According to r2SCAN+D4, the neutral point defect V_P in CuZnP2O7 (C2, #5) (33-site supercell) has a net spin moment of the cell of 6 μB and a largest spin moment on one atom of 1.406 μB.
At the GW (G₀W₀@r2SCAN) level, SrCaGe (P4/nmm) shows a calculated smallest direct gap of 1.170 eV.
At the r²SCAN level, BeCd3TeSe3 (R3m, #160) shows a bulk modulus of 54 GPa.
At the SOGGA level, a (001)-oriented surface of LaPd2Au (Pmma, #51) (6.8 Å slab) (remark: doubtful: it includes the strain energy of another functional's geometry) shows a surface energy of 1.13 J/m2.
At the GGA-PBEsol level, the point defect Ag_Mg (next to 6 Mg and 8 Sc) in Mg5Sc6Al (Cmmm, #65) (site fraction 1/15) shows a substitution energy of -0.42 eV.
According to HSE03, a (10-10)-oriented surface of Mg6RhBi2 (P-62m, #189) (21.1 Å slab) has a work function of 3.77 eV.
According to HSEsol, HfSnTe2 (P4mm) has a calculated band gap of 0.00 eV.
According to r²SCAN, a film with its surfaces parallel to the (010) planes of AgCo2NiF8 (~10 Å thick, indexed on the ordered crystal's axes, outermost F replaced by Cl) has a density of states within about 0.2 eV of the Fermi level of 0.291 states/eV per atom, a spin polarisation near the Fermi level of -92.86 % and a largest spin moment on one atom of 2.926 μB.
At the GGA-PBEsol level, a (101)-oriented surface of Y5RuIr4 (P4/mmm, #123) (13.3 Å slab) shows a work function of 3.52 eV.
According to DFT-LDA, the point defect Si_Ga (8-fold site) in CaRhGa3 (I4mm, #107) (site fraction 1/15) (remark: doubtful: it includes the strain energy of another functional's geometry) has a substitution energy of -0.14 eV.
At the HSE level, the point defect Zn_Sn in L12 Ni3Sn (Pm-3m, #221) (site fraction 1/8) shows a substitution energy of 1.01 eV.
At the r²SCAN level, a neutral Ca-on-Sr antisite (site 3 of 5) in Sr14CaMg (P4/mmm) (32-atom cell) shows a density of states within about 0.4 eV of the Fermi level of 1.197 states/eV per atom.